Simulation summary

[LDA] InGaS3 [P61], P_S (site 2 of 3), 1 out of 18: calculated E_gap (HOMO-LUMO) = 0.324 eV